Simulation summary

Q: What does PBEsol+D3(BJ) give for SrMg$_6$Ge$_2$ (P4/mmm)?
A: The D(E) averaged from about 0.4 eV below to about 0.4 eV above E$_F$ is 0.354 states/eV per atom.

Q: What does HSE give for IrRh$_2$(001) (I4$_1$/amd) (slab thickness = 11.4 Å)?
A: The calculated band gap E$_g$ is 0.00 eV.

Q: What does MS1 give for CsInBr$_3$(010) (P$\bar{1}$) (slab thickness = 15.0 Å)?
A: The E$_{vac}$ − E$_{VBM}$ is 5.92 eV.

Task: estimate the GGA-PBEsol result for Pd$_7$In(100) (I4/mmm) (slab thickness = 3.9 Å).
Answer: D(E) averaged from about 0.2 eV below to about 0.2 eV above E$_F$ 1.587 states/eV per atom

Task: estimate the HSE result for SrCa$_2$Ga$_2$ (P4/mbm).
Answer: calculated band gap E$_g$ 0.00 eV

Task: estimate the GGA-PBEsol result for Ge$_3$Si(010) (Pmm2) (film thickness: 13.0 Å, termination: H).
Answer: electron affinity 3.89 eV

Task: estimate the HSE result for HfTi$_3$Nb$_2$N$_6$ (P4/mmm).
Answer: D(E) averaged from about 0.4 eV below to about 0.4 eV above E$_F$ 0.330 states/eV per atom

Task: estimate the HSE result for In$_2$Al$_2$BAs$_2$P$_3$ (Cm).
Answer: mean atomic volume 21.1 Å3/atom

Q: What does r²SCAN give for FeCo$_3$Pd$_2$ (P$\bar{3}$m1)?
A: The v$_t$ (polycrystal) is 2.480 km s⁻¹ and the Debye characteristic temperature from elastic data is 356.5 K.

Q: What does MS0 give for a Va$_{La}$ (q = 0) center in LaAuOS (Cmme) (pure-element reservoirs, 32-atom supercell) (remark: doubtful: it includes the strain energy of another functional's geometry)?
A: The formation energy is 9.76 eV.

Task: estimate the r²SCAN result for Mo$_2$RhCo (Pmmm).
Answer: compression modulus 282 GPa

Q: What does r²SCAN give for a P$_{N}$ center in LaIr$_2$B$_2$N (I4/mmm) (on 1 of 5 sublattice sites)?
A: The a is 3.924 Å, the cell length c is 10.34 Å, the ⟨d$_{NN}$⟩ (dopant site, 2-fold coordination) is 2.043 Å and the relative change in volume per atom is 3.698 %.